First-principles data

formula, space group, system, functional, remark, result
Ca2Au2PBi, "P3m1, #156", at 4 GPa, hybrid DFT (HSE06), -, average volume per atom 22.0 A^3/atom
beta-Zn2P2O7, "C2/m, #12", -, hybrid DFT (HSE06), doubtful: two programs disagree under PBEsol; without LO-TO splitting, highest Γ-point phonon frequency 1138 cm⁻¹
Al4InN5, "I-4, #82", -, PET-OMAD-S (machine-learned potential), -, E_f -1.17 eV/atom
PbOsTaLi, "F-43m, #216", -, DFT (r2SCAN), -, density 14.77 g/cm³; nearest-neighbor distance averaged over all atoms 2.775 Å; lattice parameter a 6.408 Å; average of the 8 shortest interatomic distances from the Pb site 2.775 Å